DFT results

| Compound | Space group | Method | Atomic volume [Å3/atom] |
|---|---|---|---|
| HfTi2VO8 | Pmmm | MACE-MPA-0 (machine-learned potential) | 11.2 |